According to r2SCAN, cubic MoSI (space group No. 216) has a density of 5.89 g/cm³, an energy above competing phases of -3 meV/atom and a cohesive energy of 4.01 eV/atom. At the r2SCAN level, hexagonal TiMoP₂ (space group No. 187) shows a density of 5.78 g/cm³, an energy above competing phases of 60 meV/atom, a cohesive energy of 5.22 eV/atom and a states at Fermi level of 0.16 per eV per atom. According to r2SCAN, tetragonal BaAgO₂ (space group No. 131) (no spin) has a density of 6.58 g/cm³, a cohesive energy of 4.22 eV/atom and a states at Fermi level of 0.096 per eV per atom. At the r2SCAN level, tetragonal La₂Ge₂Br (space group No. 141) shows a density of 5.73 g/cm³, an energy above competing phases of 33 meV/atom, a cohesive energy of 4.68 eV/atom and a states at Fermi level of 0.32 per eV per atom.